First-principles data

We ran DFT-r2SCAN on Al-vacancy defect near the interface between Al₂O₃ and Al₀.₂₅Ga₀.₇₅N(0001) (3.4 Å into the Al0.25Ga0.75N from interface 1, the Ga face, (0001), of Al0.25Ga0.75N against Al2O3, at a site bonded to 4 N) (remark: one site in one model; a broken-symmetry spin state; the same calculation in HSE06 missed its lab check) and found that its effective correlation energy U (charge 0) is 0.74 eV.
When interstitial H near the interface of Al2O3 on Si(001) (0.8 Å into the Si from interface 1, the upper (001) face of Si against Al2O3, bonded to 1 O at charge +1, bonded to 1 Si at charge -1) is calculated with TASK (remark: one site in one model; its rebonding leaves an atom further out short of a bond; its depth differs with its charge; the same calculation in HSE06 missed its lab check), the effective correlation energy U (charge 0) is -1.00 eV.
We ran DFT-r2SCAN on the hydrogen interstitial (H_i) in the vicinity of the bixbyite In₂O₃(001)–amorphous Al₂O₃ interface (0.9 Å into the bixbyite In2O3 from interface 1, bonded to 1 O at charge +1, bonded to 1 Al + 1 In at charge -1) (remark: one site in one model; includes a wider rearrangement of the stack; its depth differs with its charge; the same calculation in HSE06 missed its lab check) and found that its effective correlation energy U (charge 0) is -3.89 eV.
We ran TASK on a Ge monovacancy near the interface between GeO₂ and Ge(001) (7.9 Å into the Ge from interface 1, at a site bonded to 4 Ge) (remark: one site in one model; not converged with the cell's size; the same calculation in HSE06 missed its lab check) and found that its effective correlation energy U (charge 0) is 0.41 eV, its effective correlation energy U (charge -1) is 0.21 eV and its effective correlation energy U (charge -2) is 0.45 eV.
When V_Si near the interface of SiO₂ on the 4H polytype of SiC, (1-100) face (0.2 Å into the 4H-SiC from interface 2, at a site bonded to 3 C + 1 O) is calculated with DFT-r2SCAN (remark: one site in one model; the defect moves or rebonds away from this site; the same calculation in HSE06 missed its lab check), the effective correlation energy U (charge +1) is 0.65 eV.
We ran TASK on Ga on Si's site near the interface of SiO2 on the polar faces of Al0.25Ga0.75N (6.0 Å into the amorphous SiO2 from interface 1, the metal face, (0001), of Al0.25Ga0.75N against SiO2, at a site bonded to 4 O) (remark: one site in one model; includes a wider rearrangement of the stack; involves a charge at which the stack's own anions bond to each other; the same calculation in HSE06 missed its lab check) and found that its effective correlation energy U (charge 0) is 0.83 eV.
We ran DFT-r2SCAN on extra O atom at an interstitial site near the SiO₂/Si₃N₄ interface (5.8 Å into the amorphous SiO2 from interface 1, bonded to 1 O + 1 Si at charge 0, bonded to 2 Si at charge -2) (remark: one site in one model; the defect moves or rebonds away from this site; its depth differs with its charge; the same calculation in HSE06 missed its lab check) and found that its effective correlation energy U (charge -1) is -1.64 eV.
When interstitial O in amorphous In-Ga-Zn-O with an In:Ga:Zn atomic ratio of 1:3:2 (at a site where it rests at charge 0 as a peroxide ion, with O bonded to Ga at 1.92 Å, Zn at 2.12 Å, and O bonded to Ga at 1.89 Å, Zn at 2.00 Å) is calculated with DD-PBE0 (remark: a learned potential made the glass; not checked against measurements, and a related check on crystals missed; a single hole may be bound too weakly; one site in one model; includes a lasting rearrangement of the glass), the effective correlation energy U is -0.85 eV.
When a Si vacancy near the interface of SiO2 on Si0.75Ge0.25(110) strained to Si (2.6 Å into the Si0.75Ge0.25 from interface 2, at a site bonded to 2 Ge + 2 Si) is calculated with DFT-r2SCAN (remark: one site in one model; includes a wider rearrangement of the stack; the same calculation in HSE06 missed its lab check), the effective correlation energy U (charge 0) is 0.74 eV and the effective correlation energy U (charge -1) is 0.37 eV.
We ran HISS on substitutional N on an O site near the amorphous Al₂O₃/amorphous In₃GaZn₂O₈ interface (0.2 Å into the amorphous Al2O3 from interface 1, at a site bonded to 3 Al) (remark: one site in one model; not converged with the cell's size; the same calculation in HSE06 missed its lab check) and found that its effective correlation energy U (charge +1) is -0.09 eV.
We ran HISS on an In vacancy near the HfO₂/InAs(001) interface with In termination (0.2 Å into the InAs from interface 2, the lower cation-terminated (001) face of InAs against HfO2, at a site bonded to 2 As + 3 O) (remark: one site in one model; includes a wider rearrangement of the stack; the carrier is trapped on other atoms nearby; the defect moves or rebonds away from this site; not converged with the cell's size; the same calculation in HSE06 missed its lab check) and found that its effective correlation energy U (charge 0) is -1.60 eV and its effective correlation energy U (charge -1) is 0.89 eV.
We ran DFT-r2SCAN on O_i near the a-HfO₂/a-In₃GaZn₂O₈ interface (4.3 Å into the amorphous In3GaZn2O8 from interface 2, bonded to 1 In + 2 O at charge +2, bonded to 3 In + 1 Zn at charge -2) (remark: one site in one model; includes a wider rearrangement of the stack; not converged with the cell's size; its depth differs with its charge; the same calculation in HSE06 missed its lab check) and found that its effective correlation energy U (charge 0) is 1.02 eV.